With hybrid DFT (HSE06), we obtain for Cu4Te4Ti [I-42m] a maximum zone-centre phonon frequency ω_max of the modelled cell of 283.9 cm-1.
With PET-MAD-S 1.6 (machine-learned potential), we obtain for LaAuSbH [P3m1] a maximum zone-centre phonon frequency ω_max of the modelled cell of 1198 cm-1.
Calculations on indium monofluoride [P4/nmm] with r2SCAN+rVV10 yield a maximum zone-centre phonon frequency ω_max of the modelled cell of 270.0 cm-1.
Calculations on CdMgPd3Si [R3m] with PET-MAD-S 1.6 (machine-learned potential) yield a maximum zone-centre phonon frequency ω_max of the modelled cell of 413.9 cm-1.